- a single Ir adatom on W(110), with half a layer of O in threefold hollows (2×1): transition-state theory on rev-vdW-DF2 with r2SCAN+rVV10's prefactor (remark: the same calculation in r2SCAN+rVV10 missed its lab check on barriers) hopping rate per path in the easiest direction at 25 °C 2.2e-08 s⁻¹, hopping rate per path in the easiest direction at 100 °C 0.00023 s⁻¹, hopping rate per path in the easiest direction at 250 °C 8.2 s⁻¹, hopping rate per path in the easiest direction at 400 °C 2800 s⁻¹
- a single Rh adatom on Rh(111) with Zn in a quarter of its top layer: transition-state theory on PBEsol (remark: not checked against measurements; the added element's arrangement is assumed) hopping rate per path in the easiest direction at 25 °C 440000 s⁻¹, hopping rate per path in the easiest direction at 100 °C 9.7e+06 s⁻¹, hopping rate per path in the easiest direction at 250 °C 3.3e+08 s⁻¹, hopping rate per path in the easiest direction at 400 °C 2.3e+09 s⁻¹